With PBE0-D3(BJ), we obtain for the gas-phase reaction BCl2(NHEt) → BHCl2 + HN=CHMe a magnitude of the imaginary frequency at the transition state of 374 cm⁻¹, a breaking C-H bond length in the transition state of 1.829 angstrom, a breaking B-N bond length in the transition state of 1.604 angstrom and a d(B-H) of the forming bond in the transition state of 1.258 angstrom. With ωB97X-D3(BJ), we obtain for gaseous InH2(NEt2) (name: (diethylamido)dihydridoindium) a zero-point energy of 4.131 eV.